Simulation summary

| compound | symmetry | case | theory | remark | result |
|---|---|---|---|---|---|
| Al4P2AsSb | R3m, No. 160 | - | LDA | doubtful: the gap is so narrow that the bands may be inverted | CBM effective mass 0.34 m_e |
| SiS2 | P21/c | sheet, 3 layers | r²SCAN+rVV10 | - | CBM effective mass 0.76 m_e |
| Ta2WRu | P4/mmm | (110) surface, 9.0 Å film | WC | doubtful: it includes the strain energy of another functional's geometry | specific surface energy 3.18 J/m^2 |
| GeSiO4 | P-42_1m, No. 113 | (100) surface, 8.5 Å thick film | PW91 | - | electron affinity 5.28 eV |
| Cu2AlSn | P-6m2, No. 187 | Va_Al^× defect, supercell size: 32 atoms | PBEsol | - | density of states within about 0.4 eV of the Fermi energy 0.379 states/eV per atom |
| Ge3SiO8 | Cmmm, No. 65 | Si_Ge^× defect (site 1 of 2), 24-atom cell, μi = μi(pure element) | r2SCAN | doubtful: it includes the strain energy of another functional's geometry | formation energy -2.67 eV |
| VSSe | P6_3mc, No. 186 | P_S defect, on 1 of 8 sublattice sites | PBE+D3(BJ) | - | a-axis length 3.208 angstrom; lattice parameter c 11.75 angstrom; doped-site bond distance d_avg, averaged over the 3 nearest neighbours 2.341 angstrom; relative change in mean atomic volume -0.624 % |
| IrPdGe | P4/nmm, No. 129 | (100) surface, 3.9 Å thick film | PBEsol | - | vacuum work function 5.06 eV |